Computed values

Y(CN2)F in No. 63; r²SCAN; field gradient Vzz (Y): -8.87 ×10²¹ V/m²; field gradient's asymmetry (Y): 0.79; field gradient Vzz (C): -4.35 ×10²¹ V/m²; field gradient's asymmetry (C): 0.04; field gradient Vzz (N): 1.41 ×10²¹ V/m²; field gradient's asymmetry (N): 0.35
Ag2Ga3Sn intermetallic in No. 63; r²SCAN; field gradient Vzz (Ag): -2.94 ×10²¹ V/m²; field gradient's asymmetry (Ag): 0.42; field gradient Vzz (Sn): -9.04 ×10²¹ V/m²; field gradient's asymmetry (Sn): 0.09
yttrium gold tin telluride YAuSnTe3 in No. 63; r2SCAN+rVV10; field gradient Vzz (Y): -3.42 ×10²¹ V/m²; field gradient's asymmetry (Y): 0.47; field gradient Vzz (Sn): 4.82 ×10²¹ V/m²; field gradient's asymmetry (Sn): 0.35
ordered KNaSe0.5S0.5 in No. 99; r2SCAN+rVV10; field gradient Vzz (Na): 0.20 ×10²¹ V/m²; field gradient's asymmetry (Na): 0.67; quadrupole coupling size (Na): 0.511 MHz; highest NQR line (Na): 0.274 MHz; field gradient Vzz (Se): 2.91 ×10²¹ V/m²; field gradient's asymmetry (Se): 0.00